Simulation summary

formula	space group	case	theory	result
PbK4P2	R-3m	-	DFT-PBEsol	formation energy from the elements -0.1 eV atom⁻¹
NbTaAg2O6	R3	constrained to the Na2TaNbO6 lattice	PBE0@PBE	calculated minimum vertical band gap 4.616 eV
NiSi3P4	I-42m	P = 6 GPa	GW (G0W0 from PBEsol)	calculated minimum vertical band gap 0.826 eV
Hf2Zr2C3N	R3m	+2% uniaxial strain along [0001]	DFT-PBEsol	mean atomic volume 12 Å3/atom
WS3	Pm-3m	-	AM05	mean atomic volume 25 Å3/atom
InGaAl6N8	Pm	-1.2% uniaxial strain along [010]	DFT (LDA)	calculated minimum vertical band gap 2.507 eV
PtCo2Fe	Pmm2	uniaxial strain ∥ [010]: +0.8%	DFT-PBEsol	net spin moment 1.6 μB/atom
Ruddlesden-Popper ZrSr2O4	I4/mmm	uniaxial strain ∥ [110]: +1%	DFT (r2SCAN)	mean transverse strain ε_trans -0.286 %